Calculations on a (100)-oriented surface of Mg$_2$Ru$_2$Sn (space group P4/mbm, no. 127) (film thickness 13.2 Å) with MACE-MPA-0 (machine-learned potential) yield a surface energy per unit area of 1.30 J m⁻².

With r2SCAN+rVV10+SOC, we obtain for a (110)-oriented surface of TiNb$_4$Mo$_5$ (space group P4/mmm, no. 123) (film thickness 6.8 Å) (remark: doubtful: it includes the strain energy of another functional's geometry) a surface energy per unit area of 2.99 J m⁻².